First-principles data

| compound | space group | system | method | N(E) within ~0.4 eV of E<sub>F</sub> [states/eV per atom] |
|---|---|---|---|---|
| SnSb<sub>2</sub>Se<sub>2</sub>Te<sub>2</sub> | R-3m | - | PBEsol | 0.392 |
| WTiMo2Te8 | Pmm2 | neutral Te vacancy (next to 1 Mo and 2 Ti), 24-atom cell | rev-vdW-DF2 | 0.265 |